With optB88-vdW//rev-vdW-DF2, we obtain for the reaction cyclo[CH2CH2CH2CH2CH2CH2CH2CH]* → cyclo[CH2CH2CH2CH2CH2CH2CHCH]* + H* on Rh(111) (remark: not checked against measurements) a reaction energy for separately adsorbed reactants and products of -0.51 eV.

Calculations on the reaction Si3H8(g) → SiH(SiH3)2* + H* (dissociative adsorption) at neighbouring atoms of two dimers in one row (bare Ge and bare Ge) on bare Si(001)-2×1 surface (2.36 nm² slab cell) with r2SCAN+rVV10 (remark: not checked against measurements; a state with two lone dangling bonds may have a lower, spin-polarized form) yield an E_rxn (product vs. separated reactants) of -1.96 eV.

With r2SCAN+rVV10, we obtain for the reaction O-H* + MoO2Cl2 → O-MoO2Cl* + HCl at a full inhibitor layer of bis(dimethylamino)dimethylsilane (bound by SiMe2(NMe2)2 + H* → SiC4H12N* + C2H7N; 3.1 per nm²) on a-Ta2O5 slab with 4.7 surface OH per nm² (lateral cell area: 1.27 nm²) (remark: not checked against measurements; one patch of a glass that a learned potential made; the separated products may be too high; the slab has a lower form) a reaction energy including product desorption, relative to the separated reactants of 0.38 eV.

Calculations on the reaction H* + H* → H2(g) (recombinative desorption) at the two atoms of one dimer (Ge-H and Ge-H) on otherwise clean Ge (001)-2×1 surface with −1.5% in-plane lattice strain (2.48 nm² slab cell) with rev-vdW-DF2//r2SCAN+rVV10 (remark: not checked against measurements; other bonds change too; the surface rearranged as it relaxed) yield a reaction energy to the separated products of 0.80 eV, a surface reaction energy excluding product desorption of 0.74 eV and an energy cost of desorbing the gaseous product from the surface of 0.06 eV.

With rev-vdW-DF2//r2SCAN+rVV10, we obtain for the reaction O-H* + HfCl4 → O-HfCl3* + HCl at a full inhibitor layer of bis(dimethylamino)dimethylsilane (bound by SiMe2(NMe2)2 + H* → SiC4H12N* + C2H7N; 1.7 per nm²) on amorphous HfO2 with 6.7 OH per nm² (1.19 nm² cell) (remark: not checked against measurements; one patch of a glass that a learned potential made; other bonds change too) a ΔE_rxn (separated reactants → adsorbed products) of -1.92 eV and a reaction energy including product desorption, relative to the separated reactants of -1.54 eV.

With rev-vdW-DF2, we obtain for SiBr3Cl_ads → SiBr2Cl_ads + Br_ads on silicon-terminated Mo3Si(110) (remark: not checked against measurements) a reaction energy for separately adsorbed reactants and products of -1.58 eV.

Calculations on the reaction Ni(tmeda)* → Ni(CH3N(CH3)CH2CHN(CH3)CH3)* + H* on Ni(111) (tmeda: tetramethylethylenediamine) with r2SCAN+rVV10//rev-vdW-DF2 (remark: this method puts whole depositions too far uphill) yield a reaction energy for separately adsorbed reactants and products of 0.65 eV.

Calculations on the reaction [C2H2N3]* + Mo(CO)6 → [C2H2N3]Mo(CO)5* + CO at a full inhibitor layer of 1,2,4-triazole (bound by triazole + OH* → C2H2N3* + H2O; 3.4 per nm²) on a-SiO2 slab with 4.1 surface OH per nm² (lateral cell area: 1.45 nm²) with HSE06-D3(BJ)//r2SCAN+rVV10 (remark: not checked against measurements; one patch of a glass that a learned potential made; the slab has a lower form) yield a ΔE_rxn (separated reactants → adsorbed products) of -0.02 eV and a reaction energy including product desorption, relative to the separated reactants of 0.19 eV.